{"compound": "cubic La6Pd6P17", "space_group": "No. 217", "method": "r2SCAN", "electrons per atom (filled shells, La 5d)": 2.0, "band centre from the Fermi level (filled shells, La 5d) [eV]": -3.36, "electrons per atom (filled shells, La 4f)": 0.2, "band centre from the Fermi level (filled shells, La 4f) [eV]": -2.27, "electrons per atom (filled shells, Pd 4d)": 9.1, "band centre from the Fermi level (filled shells, Pd 4d) [eV]": -4.21}
{"compound": "orthorhombic NiRh4Pt5", "space_group": "No. 47", "method": "r2SCAN", "electrons per atom (filled shells, Ni 3d)": 8.7, "band centre from the Fermi level (filled shells, Ni 3d) [eV]": -2.05, "electrons per atom (filled shells, Rh 4d)": 8.2, "band centre from the Fermi level (filled shells, Rh 4d) [eV]": -2.83, "electrons per atom (filled shells, Pt 5d)": 8.9, "band centre from the Fermi level (filled shells, Pt 5d) [eV]": -3.83}
{"compound": "BaSr4Zn2", "space_group": "Cmmm", "method": "r2SCAN", "electrons per atom (filled shells, Ba 5p)": 6.0, "band centre from the Fermi level (filled shells, Ba 5p) [eV]": -14.56, "electrons per atom (filled shells, Zn 3d)": 10, "band centre from the Fermi level (filled shells, Zn 3d) [eV]": -7.04}
{"compound": "monoclinic MnP4O12", "space_group": "No. 15", "method": "r2SCAN+U", "electrons per atom (filled shells, Mn 3d)": 4.7, "band centre from the valence band top (filled shells, Mn 3d) [eV]": -5.04, "electrons per atom (filled shells, P 3p)": 1.1, "band centre from the valence band top (filled shells, P 3p) [eV]": -6.30, "electrons per atom (filled shells, O 2p)": 4.9, "band centre from the valence band top (filled shells, O 2p) [eV]": -3.81}
{"compound": "tetragonal LaAu2InSn", "space_group": "No. 129", "method": "r2SCAN", "electrons per atom (filled shells, Sn 5p)": 3.0, "band centre from the Fermi level (filled shells, Sn 5p) [eV]": -3.14}
{"compound": "rhombohedral Au2SnBi", "space_group": "No. 166", "method": "r2SCAN", "electrons per atom (filled shells, Bi 6s)": 1.9, "band centre from the Fermi level (filled shells, Bi 6s) [eV]": -11.00, "electrons per atom (filled shells, Bi 6p)": 3.2, "band centre from the Fermi level (filled shells, Bi 6p) [eV]": -3.18}
{"compound": "orthorhombic Nb2RhZn", "space_group": "No. 47", "method": "r2SCAN", "electrons per atom (filled shells, Nb 4d)": 4.4, "band centre from the Fermi level (filled shells, Nb 4d) [eV]": -2.21, "electrons per atom (filled shells, Rh 4d)": 8.3, "band centre from the Fermi level (filled shells, Rh 4d) [eV]": -2.98, "electrons per atom (filled shells, Zn 3d)": 9.9, "band centre from the Fermi level (filled shells, Zn 3d) [eV]": -7.32}
{"compound": "orthorhombic CaMg4Ga", "space_group": "No. 51", "method": "r2SCAN", "electrons per atom (filled shells, Ga 4s)": 1.7, "band centre from the Fermi level (filled shells, Ga 4s) [eV]": -6.43, "electrons per atom (filled shells, Ga 4p)": 4.0, "band centre from the Fermi level (filled shells, Ga 4p) [eV]": -2.31}
{"compound": "tetragonal Sr2Pt4AgGe3", "space_group": "No. 115", "method": "r2SCAN", "electrons per atom (filled shells, Ge 4p)": 3.0, "band centre from the Fermi level (filled shells, Ge 4p) [eV]": -3.73}
{"compound": "rhombohedral HgSn2I4", "space_group": "No. 166", "method": "r2SCAN+rVV10", "electrons per atom (filled shells, Hg 5d)": 10, "band centre from the valence band top (filled shells, Hg 5d) [eV]": -4.79, "electrons per atom (filled shells, Sn 5s)": 2.0, "band centre from the valence band top (filled shells, Sn 5s) [eV]": -5.76, "electrons per atom (filled shells, Sn 5p)": 1.7, "electrons per atom (filled shells, I 5p)": 5.2}
{"compound": "Rb2Li2TiSe4", "space_group": "P42/mcm", "method": "r2SCAN+rVV10", "electrons per atom (filled shells, Rb 4p)": 6.0, "band centre from the valence band top (filled shells, Rb 4p) [eV]": -10.76, "electrons per atom (filled shells, Ti 3d)": 2.7, "band centre from the valence band top (filled shells, Ti 3d) [eV]": -1.91, "electrons per atom (filled shells, Se 4p)": 5.0, "band centre from the valence band top (filled shells, Se 4p) [eV]": -1.74}
{"compound": "triclinic FeSb2F8", "space_group": "No. 2", "method": "r2SCAN+U+rVV10", "electrons per atom (filled shells, Fe 3d)": 6.1, "band centre from the valence band top (filled shells, Fe 3d) [eV]": -3.22, "electrons per atom (filled shells, Sb 5s)": 1.7, "band centre from the valence band top (filled shells, Sb 5s) [eV]": -6.74, "electrons per atom (filled shells, Sb 5p)": 1.1, "band centre from the valence band top (filled shells, Sb 5p) [eV]": -5.77}